Computed values

CrCu5 in P4/mmm / MACE-MPA-0 (machine-learned potential) (remark: not the ground state) / Hill shear modulus: 36.68 GPa / polycrystalline Young's modulus (Hill): 100.3 GPa / elastic stiffness c11: 205.3 GPa / elastic stiffness c12: 50.00 GPa / elastic stiffness c13: 110.0 GPa / elastic stiffness c33: 195.1 GPa
InCuAg₂S₄ in #121 / PET-OMat-S (machine-learned potential) / Hill shear modulus: 13.16 GPa / polycrystalline Young's modulus (Hill): 36.83 GPa / elastic stiffness c11: 66.60 GPa / elastic stiffness c12: 56.21 GPa / elastic stiffness c13: 57.47 GPa / elastic stiffness c33: 80.24 GPa
Ga₂ZnW in #119 / DFT (r2SCAN) (remark: doubtful: differences from other cells or methods may come from unequal k-meshes, smearings or other settings) / Hill shear modulus: 105.2 GPa / polycrystalline Young's modulus (Hill): 260.2 GPa / elastic stiffness c11: 290.3 GPa / elastic stiffness c12: 146.1 GPa / elastic stiffness c13: 77.54 GPa / elastic stiffness c33: 305.1 GPa
CuMoZr₆ in #47 / MACE-MPA-0 (machine-learned potential) / Hill shear modulus: 35.57 GPa / polycrystalline Young's modulus (Hill): 95.63 GPa / Poisson's ratio (Voigt–Reuss–Hill average): 0.344 / isotropic aggregate V_P: 4.595 km/s / speed of sound (shear waves, polycrystal): 2.238 km/s / Debye temperature from elastic constants: 272.8 K
MoGaF6 in Fm-3m / MACE-MPA-0 (machine-learned potential) / Hill shear modulus: 40.32 GPa / polycrystalline Young's modulus (Hill): 106.5 GPa / elastic stiffness c11: 249.9 GPa / elastic stiffness c12: 23.25 GPa / elastic stiffness c44: 16.67 GPa / Poisson's ratio (Voigt–Reuss–Hill average): 0.320
PtRuSc₂ in #225 / PET-MAD-S 1.6 (machine-learned potential) / Hill shear modulus: 55.51 GPa / polycrystalline Young's modulus (Hill): 147.1 GPa / elastic stiffness c11: 198.3 GPa / elastic stiffness c12: 111.3 GPa / elastic stiffness c44: 65.34 GPa / Poisson's ratio (Voigt–Reuss–Hill average): 0.325
K₂TeBr₄I₂ in #12 / PET-MAD-S 1.6+D3(BJ) (machine-learned potential) / Hill shear modulus: 4.92 GPa / polycrystalline Young's modulus (Hill): 13.25 GPa / Poisson's ratio (Voigt–Reuss–Hill average): 0.345 / isotropic aggregate V_P: 2.290 km/s / speed of sound (shear waves, polycrystal): 1.113 km/s / Debye temperature from elastic constants: 112.6 K
HgCa₃O in #221, on the lattice of Ca3ZnO / DFT (r2SCAN) (remark: doubtful) / Hill shear modulus: 35.84 GPa / polycrystalline Young's modulus (Hill): 89.11 GPa / elastic stiffness c11: 90.84 GPa / elastic stiffness c12: 41.35 GPa / Poisson's ratio (Voigt–Reuss–Hill average): 0.243 / isotropic aggregate V_P: 4.575 km/s
PtNiCo₈ in #156 / EAM (force field) / Hill shear modulus: 60.27 GPa / polycrystalline Young's modulus (Hill): 163.1 GPa / elastic stiffness c11: 254.6 GPa / elastic stiffness c12: 159.6 GPa / elastic stiffness c13: 127.2 GPa / elastic stiffness c33: 325.3 GPa
Mn₄Pt₄Fe in #139 / PET-OMat-S (machine-learned potential) / Hill shear modulus: 108.1 GPa / polycrystalline Young's modulus (Hill): 276.2 GPa / elastic stiffness c11: 378.7 GPa / elastic stiffness c12: 114.5 GPa / elastic stiffness c13: 153.0 GPa / elastic stiffness c33: 272.0 GPa
PbTeWO₆ in #143 / DFT (r2SCAN) / Hill shear modulus: 28.92 GPa / polycrystalline Young's modulus (Hill): 72.70 GPa / elastic stiffness c11: 138.2 GPa / elastic stiffness c12: 59.41 GPa / elastic stiffness c13: 21.70 GPa
IrTaBaO₆ in #149 / DFT (PBEsol) / Hill shear modulus: 34.15 GPa / polycrystalline Young's modulus (Hill): 91.55 GPa / elastic stiffness c11: 180.8 GPa / elastic stiffness c12: 96.01 GPa / elastic stiffness c13: 64.81 GPa / elastic stiffness c33: 102.1 GPa
SrGeCl6 in Fm-3m / DFT (r2SCAN) / Hill shear modulus: 8.95 GPa / polycrystalline Young's modulus (Hill): 24.04 GPa / elastic stiffness c11: 65.36 GPa / elastic stiffness c12: 5.55 GPa / elastic stiffness c44: 2.74 GPa
GaFe₂La in #194 / PET-OMat-S (machine-learned potential) / Hill shear modulus: 34.99 GPa / polycrystalline Young's modulus (Hill): 92.24 GPa / elastic stiffness c11: 166.8 GPa / elastic stiffness c12: 75.43 GPa / elastic stiffness c13: 34.84 GPa / elastic stiffness c33: 146.0 GPa
GaPtSr in #198 / MACE-MPA-0 (machine-learned potential) / Hill shear modulus: 16.10 GPa / polycrystalline Young's modulus (Hill): 43.95 GPa / elastic stiffness c11: 70.63 GPa / elastic stiffness c12: 46.18 GPa / elastic stiffness c44: 19.35 GPa / Poisson's ratio (Voigt–Reuss–Hill average): 0.365
GaFeMnMo in #215 / MACE-MPA-0 (machine-learned potential) / Hill shear modulus: 84.53 GPa / polycrystalline Young's modulus (Hill): 223.2 GPa / elastic stiffness c11: 265.8 GPa / elastic stiffness c12: 178.0 GPa / elastic stiffness c44: 130.8 GPa / Poisson's ratio (Voigt–Reuss–Hill average): 0.321
Na₄KCl₅ in #71 / PET-OMAD-S+D3(BJ) (machine-learned potential) / Hill shear modulus: 15.31 GPa / polycrystalline Young's modulus (Hill): 38.58 GPa / Poisson's ratio (Voigt–Reuss–Hill average): 0.260 / isotropic aggregate V_P: 4.557 km/s / speed of sound (shear waves, polycrystal): 2.596 km/s / Debye temperature from elastic constants: 304.1 K
Al2NbW5 in Cmmm / PET-MAD-S 1.6 (machine-learned potential) / Hill shear modulus: 80.19 GPa / polycrystalline Young's modulus (Hill): 214.2 GPa / Poisson's ratio (Voigt–Reuss–Hill average): 0.335 / isotropic aggregate V_P: 4.803 km/s / speed of sound (shear waves, polycrystal): 2.390 km/s / Debye temperature from elastic constants: 318.4 K
BaLaO₂Br in #107, on the lattice of LaPbO2Br / SevenNet-l3i5+D3(BJ) (machine-learned potential) / Hill shear modulus: 19.30 GPa / polycrystalline Young's modulus (Hill): 50.96 GPa / elastic stiffness c11: 98.75 GPa / elastic stiffness c12: 48.38 GPa / elastic stiffness c13: 29.03 GPa / elastic stiffness c33: 50.02 GPa
Li3BiO4 in I-43m, on the lattice of Li3NbO4 / DFT (PBEsol) / Hill shear modulus: 60.65 GPa / polycrystalline Young's modulus (Hill): 158.0 GPa / elastic stiffness c11: 194.4 GPa / elastic stiffness c12: 102.5 GPa / elastic stiffness c44: 73.03 GPa
Cu₃POSe₃ in #8 / SevenNet-0 (machine-learned potential) / Hill shear modulus: 13.15 GPa / polycrystalline Young's modulus (Hill): 35.42 GPa / Poisson's ratio (Voigt–Reuss–Hill average): 0.346 / isotropic aggregate V_P: 3.260 km/s / speed of sound (shear waves, polycrystal): 1.581 km/s / Debye temperature from elastic constants: 199.2 K
GaCoRuTa in #215 / MACE-MPA-0 (machine-learned potential) / Hill shear modulus: 94.76 GPa / polycrystalline Young's modulus (Hill): 253.3 GPa / highest Γ-point phonon frequency of the simulation cell: 255.7 cm-1 / energy relative to the ordered F4̄3m structure: -24.95 meV per atom / Poisson's ratio (Voigt–Reuss–Hill average): 0.336 / isotropic aggregate V_P: 5.620 km/s
NaKRbAs in #186, on the lattice of RbKNaSb / SevenNet-l3i5 (machine-learned potential) / Hill shear modulus: 5.21 GPa / polycrystalline Young's modulus (Hill): 13.26 GPa / elastic stiffness c11: 16.66 GPa / elastic stiffness c12: 8.92 GPa / elastic stiffness c13: 5.95 GPa / elastic stiffness c33: 13.74 GPa
Co₂Ca₂SiN in #71 / MACE-MPA-0 (machine-learned potential) / Hill shear modulus: 26.98 GPa / polycrystalline Young's modulus (Hill): 72.17 GPa / Poisson's ratio (Voigt–Reuss–Hill average): 0.337 / isotropic aggregate V_P: 5.186 km/s / speed of sound (shear waves, polycrystal): 2.570 km/s / Debye temperature from elastic constants: 338.9 K